the aqueous species Mo(C2H4NO2)(H2O)4²⁺ (octahedral, quartet, ligand bound by 1 amine N and 1 carboxyl O; ligand, in any protonation state: glycinate) was studied in ωB97M-V/SMD//B3LYP-D4 with no outer waters, where its HOMO energy equals -9.096 eV, its LUMO energy (may be a diffuse state) equals 0.313 eV, its continuum solvation energy equals -1033.6 kJ/mol and its dipole moment (about the center of mass) equals 20.92 D.
Within one-shot HSE06 on r²SCAN+rVV10 orbitals and geometries, a freestanding (010)-oriented antipolar Pbca Hf0.5Zr0.5O2 thin film with a thickness of 6 cation layers (indexed on a 10.0 × 5.2 × 5.1 Å cell, Hf and Zr in alternate planes, with 2 H2O taken up on each face per 51 Å² cell) (remark: the same calculation in r2SCAN+rVV10 missed its lab check; the bare film is only metastable) is found to have an energy change from the bare film (per H2O taken up, negative if favorable) of -2.003 eV.
Within r²SCAN ΔSCF, a Zn atom (neighbours O at 1.92, 1.93, 2.03 and 2.06 Å; nearest metal In at 3.12 Å) in indium zinc oxide (amorphous, 1 In per 1 Zn) (defect-free, quenched sample 7) (remark: not checked against measurements; a learned potential made the glass) is found to have a core-level Zn 2p binding-energy shift (relative to its element's mean in the defect-free film) of -0.07 eV.
The reaction Cl* + H* → HCl(g) (recombinative desorption) at two bonded surface atoms (Ga-Cl and Sb-H) on GaSb (110) surface, otherwise clean (1.58 nm² cell) was studied in RPBE//r²SCAN+rVV10 (remark: r2SCAN+rVV10 missed its lab check on barriers), where its activation barrier equals 1.12 eV and its reverse barrier (from the adsorbed products) equals 0.44 eV.
a substrate-free (100) film of beta-Ga2O3 (C2/m) made up of 6 cationic layers (indexed on a 12.2 × 3.0 × 5.8 Å cell, 2×1 cell, bare, doped with 2 Mg for Ga and 1 O vacancy per 35 Å² cell, dopants in the outermost cation layer) was studied in one-shot HSE06 on r²SCAN+rVV10 orbitals and geometries (remark: not checked against measurements), where its solution energy (taking up rock-salt MgO and giving off β-Ga2O3) equals 0.600 eV per Mg.
Within r²SCAN on HSE06 geometries, a substitutional Cr impurity at the Sn site (Cr_Sn) in rutile SnO2 [P42/mnm] (charge 0, spin 1, about D2h symmetry, nucleus: O with 1 Cr at 1.93 Å and 2 Sn at 2.11 Å, 1.93 Å from the atom with the most spin, mean of 2 alike) (remark: in a test radical the isotropic part was over 25% off the all-electron value) is found to have an isotropic ¹⁷O hyperfine coupling a of 4.68 MHz and an axial ¹⁷O hyperfine coupling b (A∥ = a + 2b) of 3.43 MHz.
Within ωB97M-V//ωB97X-D3(BJ), the gas-phase dissociation Sb(NEtMe)2(OH)⁻ → Sb(NEtMe)(OH) + NEtMe⁻ (remark: not checked against measurements; the ion is at best metastable) is found to have a dissociation energy at 0 K of 1.75 eV.
Within hybrid DFT (HSE06), a single O vacancy near where HfO2 meets the Ga-terminated (001) face of GaAs (3.5 Å into the amorphous HfO2 from interface 2, the lower cation-terminated (001) face of GaAs against HfO2, at a site bonded to 2 Hf) (remark: one site in one model; one charge is only metastable; this method missed its lab check) is found to have a transition level above valence band of GaAs (+1/0) of 2.03 eV, a transition level below conduction band of GaAs (+1/0) of -0.78 eV, a transition level above valence band of amorphous HfO2 (+1/0) of 4.20 eV and a transition level below conduction band of amorphous HfO2 (+1/0) of 1.35 eV.
C dangling bond back-bonded to three C atoms near the SiO2/diamond(111) interface (0.7 Å into the diamond from interface 1, total charge 0, reaction: C• + H2 → C-H + H) was studied in DFT (r2SCAN) (remark: one path at one site in one model; only H's modes are counted; not checked against measurements), where its zero-point correction to the forward barrier (with hydrogen) equals -0.047 eV, its zero-point correction to the forward barrier (with deuterium) equals -0.033 eV, its zero-point correction to the reverse barrier (with hydrogen) equals -0.059 eV, its zero-point correction to the reverse barrier (with deuterium) equals -0.041 eV, its zero-point correction to the reaction energy (with hydrogen) equals 0.012 eV and its zero-point correction to the reaction energy (with deuterium) equals 0.008 eV.
A Hf atom (in C14H20HfO; bonded to O, H and 7 C, and to Mo of the surface) of reacted Hf(MeCp)2Me(OMe) (rearranged) on adsorbate-free Mo (110) facet (coverage 0.65 per nm²) was studied in r²SCAN ΔSCF on r²SCAN+rVV10 geometries (remark: its lab check passed, but had no case like this; its calibration, in a metal, may not carry over; other products may be lower; less sure for a transition metal in a compound), where its core-level Hf 4f7/2 binding energy (from the Fermi level, calibrated to one measured line) equals 15.35 eV.
An In atom (bonded to 5 O; to 4 O without the defect; 2.99 Å from the defect) at an O vacancy (charge +2; the missing O was bonded to 3 In; nearest metals In at 2.3 Å, In at 2.5 Å, In at 3.0 Å, In at 3.6 Å and In at 3.7 Å) in indium zinc oxide (amorphous, 5 In per 1 Zn) was studied in DFT (r2SCAN) (remark: not checked against measurements; a learned potential made the glass; includes a lasting rearrangement of the glass; without the cell's charged background, about 0.2 eV higher per unit of positive charge; with the core hole its sign may differ), where its initial-state In 1s binding-energy shift (relative to its element's mean in the defect-free film) equals 0.26 eV and its initial-state In 1s binding-energy shift (relative to the same atom without the defect) equals 0.08 eV.
Vacancy-mediated Ni diffusion in cubic CoSi2 [Fm-3m] (starting from Ni on Si's site and a vacancy of Si, whose lowest pair has Ni moved to Co's site) was studied in optB86b-vdW on r²SCAN geometries (remark: not checked against measurements; the host rearranges differently round the pair and the lone vacancy), where its solute-vacancy binding energy (positive if they attract) equals 0.29 eV.